Task: estimate the r²SCAN shifted to the HSE06 gap result for CaCu2F8 (I422, #97).
Answer: static index of refraction (electronic only) 1.63, ε_inf 2.66, refractive index at a wavelength of 589 nm 1.67, long-wavelength birefringence 0.133, birefringence at 589 nm 0.149 and Abbe coefficient 22